Calculated properties

Formula & Symmetry & Theory & Remark & Result \\
\hline
SrMgSi$_{4}$ & P6/mmm & PET-MAD-S 1.6 (machine-learned potential) & - & E$_{f}$ -0.05 eV/atom \\
Zn2Ag2Al & I4/mmm & PBEsol & - & E$_{f}$ -0.02 eV/atom \\
Ag$_{5}$Cu & Pmmm & PBEsol & - & DOS near E$_{F}$ (about ±0.2 eV) 0.265 states/eV per atom \\
Ba$_{3}$PbSn$_{2}$O$_{9}$ & P-3m1 & HSE06 & - & theoretical energy band gap 1.48 eV \\
Li$_{3}$PSe$_{4}$ & P-43m & HSE06 & - & elastic stiffness coefficient c$_{44}$ 3.30 GPa; ν$_{VRH}$ 0.274; v$_{L}$ (polycrystal) 2.617 km s⁻¹; isotropic aggregate V$_{S}$ 1.460 km s⁻¹; Debye temperature Θ$_{D}$ from the average sound velocity 153.9 K \\
GaAl$_{4}$AsSb$_{4}$ & R3m & r2SCAN & - & E$_{f}$ -0.29 eV/atom \\
Li2O & Pnma & DD-RSH-CAM & - & theoretical minimum direct energy gap 9.706 eV \\
MgHg4Se2Te3 & R3m & PBEsol & without LO-TO splitting & highest phonon wavenumber at q = 0 (without LO–TO splitting) 258 cm⁻¹ \\